Calculations on the C_Si substitutional defect near the SiO₂-on-4H-SiC polar-face interfaces (model 3) (SiO₂/4H-SiC interface #1 (Si-face, (0001)), 4.7 Å on the amorphous SiO₂ side, bonded to 4 O) with TASK (remark: one site in one model; shallow levels aren't counted) yield a stable charge state across the 4H-SiC band gap of 0.00 e.